DFT results

Task: estimate the transition-state theory on r2SCAN+rVV10 (no better than guessing on published processes) result for the initial uptake of (2,4-dimethylpentadienyl)(ethylcyclopentadienyl)ruthenium with no inhibitor on model W native-oxide surface (amorphous WO₃, 4.1 OH sites/nm²) with respect to amorphous SiO₂ (4.1 OH sites/nm²) (P_prec = 10 Pa) (remark: this method missed its lab check on sticking probabilities; first steps on ideal surfaces, not a film's selectivity; one patch of a glass that a learned potential made; the limits are for a further step that takes 1 s or no time; the slab has a lower form; this approach missed its lab check on selectivity; uptake on SiO2 is rough).
Answer: lower bound of log10 of the oxidized-W-to-SiO₂ uptake-rate ratio at 150 °C -1.3 and upper estimate of the log10 relative uptake rate, surface-oxidized W versus SiO₂, at 150 °C 6.4